First-principles data

Task: estimate the HSE result for the (100) surface of MgAg2GeS4 (space group I-4) (14.1 Å film).
Answer: calculated smallest direct gap 2.413 eV

Task: estimate the r²SCAN result for selenium replacing tellurium (Se_Te) in tetragonal As2 Mg1 Pd7 Te2 (space group I4/mmm) (1 out of 4).
Answer: density of states within about 0.4 eV of the Fermi level 0.396 states/eV per atom

Task: estimate the r²SCAN result for monoclinic Ag3 Au1 Ca1 In2 Mg1 (space group Cm).
Answer: volume 20.2 Å³ per atom

Task: estimate the GGA-PBEsol result for As substituting for Ni in Ni (space group Fm-3m) (1 in 27).
Answer: density of states within about 0.4 eV of the Fermi level 1.467 states/eV per atom, spin polarisation near the Fermi level -57.09 % and largest spin moment on one atom 0.660 μB

Q: What does GGA-PBEsol give for a neutral vacant chromium site (Va_Cr) in trigonal C3 Cr1 Ta2 (space group P-3m1) (48-atom supercell, referenced to the pure elements)?
A: The formation energy is 3.45 eV.

Q: What does mBEEF give for orthorhombic ordered Si0.5Sn0.5 (001) (space group Pnnm) (d_slab = 10.6 Å, hydrogen termination) (remark: doubtful: it includes the strain energy of another functional's geometry)?
A: The surface energy relative to the bulk and H2 molecules is 0.233 J/m².

Q: What does GGA-PBEsol give for a neutral vacant palladium site (Va_Pd) (next to 6 Au, 2 In and 4 Pd) in orthorhombic Au5 In1 Pd6 (space group Immm) (calculated in a cell of 36 atoms)?
A: The density of states within about 0.4 eV of the Fermi level is 0.564 states/eV per atom.

Task: estimate the GGA-PBEsol result for a neutral interstitial helium atom (He_i) in trigonal F6 Ir1 K2 (space group P-3m1) (calculated in a cell of 27 atoms).
Answer: density of states within about 0.4 eV of the Fermi level 0.545 states/eV per atom, spin polarisation near the Fermi level -59.14 %, net spin moment of the cell 3 μB and largest spin moment on one atom 0.580 μB

Task: estimate the HSE result for tellurium replacing iodine (Te_I) in a sheet of I1 La1 Pt1 (1 out of 8).
Answer: calculated widest gap near the Fermi level 0.780 eV, calculated gap between filled and empty levels 0.116 eV, net spin moment of the cell 1 μB and largest spin moment on one atom 0.077 μB

Task: estimate the WC result for Ga3Al2PAs4 (space group Cm).
Answer: hole mass (harmonic mean over directions) 0.180 m_e

Q: What does GGA-PBEsol give for lanthanum replacing scandium (La_Sc) in rhombohedral Ir1 Ni3 Sc2 (space group R-3m) (1 out of 8)?
A: The substitution energy is 0.84 eV.

Q: What does PBEsol+DMFT give for orthorhombic C4 Mo1 Si3 (space group Pmm2)?
A: The largest lasting moment of a d shell in the paramagnet is 0.389 μB and the largest instantaneous moment of a d shell is 1.797 μB.

Task: estimate the optB88-vdW result for trigonal C1 N3 Nb2 Ta2 (11-20) (space group P-3m1) (4.6 Å thick film).
Answer: density of states within about 0.2 eV of the Fermi level 0.510 states/eV per atom

Task: estimate the HSE result for tetragonal Nb1 Ni1 Si1 (100) (space group P4/nmm) (8.8 Å thick film).
Answer: density of states within about 0.2 eV of the Fermi level 0.628 states/eV per atom

Task: estimate the r²SCAN result for monoclinic Al2 Ga3 In2 N7 (space group Cm).
Answer: lattice constant a 10.81 Å, lattice constant b 3.244 Å, lattice constant c 9.756 Å and β of the conventional cell 95.58 °

Task: estimate the MS-PBEl result for trigonal Ba3 Ir2 O9 Sc1 (space group P-3m1).
Answer: density of states within about 0.4 eV of the Fermi level 0.358 states/eV per atom, spin polarisation near the Fermi level -53.07 % and largest spin moment on one atom 0.872 μB